Simulation summary

Crystal & Space group & Case & Theory & Position of filled surface states above the valence band edge [eV] & Direction-averaged surface stress (tensile positive) [N/m] \\
\hline
ZnSO4 & Cmcm & (112) surface, ending in O over O & r²SCAN & 0.28 & 0.7 \\